Simulation summary

| crystal | case | method | remark | result |
|---|---|---|---|---|
| (111) face of palladium with one indium atom incorporated substitutionally in its first atomic layer | - | RPBE on rescaled rev-vdW-DF2 geometries | the same calculation in rev-vdW-DF2 missed its lab check on pure metals | substitution energy (In taken from gaseous InH3 minus 3/2 H2, Pd returned to solid Pd) -3.83 eV; segregation energy (from the like site 4.5 Å deep, negative if this site is favored) -0.24 eV |
| amorphous In2O3 | O atom (bonded to 4 In at 2.02 to 2.36 Å), defect-free, quenched sample 4 | LAK on r2SCAN geometries | such values missed their lab check; a learned potential made the glass | quadrupole coupling C_Q of ¹⁷O 1.71 MHz |
| Cu2O(100) with 5.6 bridging OH per nm² (a model of copper's native oxide) | reaction C4H9S* + H2O → BuSH + OH* at a full inhibitor layer of butanethiol (bound by BuSH + OH* → C4H9S* + H2O; 5.6 per nm²), 1.43 nm² cell | r2SCAN+rVV10 | - | lower bound on the transition state's imaginary frequency 646 cm-1; zero-point correction to the transition-state energy (relative to the separated reactants) -0.06 eV |
| gaseous MoO2(OH)Br | - | ωB97X-D3(BJ) | - | dipole moment 2.69 D |